At the PBEsol level, La2Si (Cmcm, no. 63) shows a frequency of the lowest Γ-point optical mode (negative values denote imaginary frequencies) of 18.27 cm⁻¹. According to HSE06, SnCo4Mn3 (I4/mmm, no. 139) (remark: doubtful) has an enthalpy of formation of -0.14 eV/atom. At the PBEsol level, Zn2Hg4S3Se3 (P3m1, no. 156) shows a frequency of the lowest Γ-point optical mode (negative values denote imaginary frequencies) of 17.59 cm⁻¹. At the PBEsol level, TaCu3Se3Te (R3m, no. 160) shows a frequency of the lowest Γ-point optical mode (negative values denote imaginary frequencies) of 69.62 cm⁻¹, a ⟨ε_∞⟩ of 8.150, an average lattice thermal conductivity at 300 K of 4.853 W/mK, a lattice contribution to the thermal conductivity normal to the c axis at 300 K of 4.793 W/mK, a lattice thermal conductivity κ_L along c at 300 K of 4.972 W/mK and a mean phonon thermal conductivity κ_ph at 300 K, excluding phonon-isotope scattering of 4.909 W/mK. At the MACE-MPA-0 (machine-learned potential) level, SiSn (Imm2, no. 44) (-3% uniaxial strain along [001]) shows a V/N of 28.6 Å³/atom. At the rVV10 level, Mn3LiS4F2 (P-3m1, no. 164) (+2% uniaxial strain along [11-20], other dimensions held) (remark: without LO-TO splitting) shows a highest-frequency Γ mode without LO–TO splitting of 339 cm⁻¹. At the PBEsol level, La2SbSe (P4/mmm, no. 123) shows a bulk modulus B_0 of 66 GPa. According to MACE-MPA-0 (machine-learned potential), Bi6Y3Lu2La (C2/m, no. 12) has a V/N of 32.1 Å³/atom. At the r2SCAN+D3(BJ)-ATM level, Sc2SiGeO7 (Cm, no. 8) (-2.25% biaxial strain in the (001) plane) shows a ⟨ε_∞⟩ of 3.460 and a zero-frequency electronic refractive index (directional average) of 1.860. At the r²SCAN level, CeIrSi3 (I4mm) shows a DOS within ~0.2 eV of E_F of 0.468 states/eV per atom and a spin polarization near the Fermi level of 35.58 %. According to PBEsol, Zn2MgO3 (I-4m2, no. 119) (-0.75% biaxial strain in the (110) plane) (remark: without LO-TO splitting) has a highest-frequency Γ mode without LO–TO splitting of 579 cm⁻¹. At the LDA level, AlZnCuTi (Pmmm, no. 47) (on the lattice of TiAuZnAl) shows a frequency of the lowest Γ-point optical mode (negative values denote imaginary frequencies) of 120.4 cm⁻¹. According to PBEsol, Zn3Pd6Mo2Cr (Cmmm, no. 65) (remark: not the ground state) has a theoretical E_g of 0.00 eV. At the PBEsol level, SnHf2SiO8 (Cmm2, no. 35) shows a frequency of the lowest Γ-point optical mode (negative values denote imaginary frequencies) of 73.37 cm⁻¹, a ⟨ε_∞⟩ of 4.502 and a zero-frequency electronic refractive index (directional average) of 2.122. At the r²SCAN level, CuAuK2S2 (C2/m, no. 12) shows a V/N of 28.9 Å³/atom. According to r2SCAN+D3(BJ), ZrTiPSe2 (P2/m) has a V/N of 20.7 Å³/atom.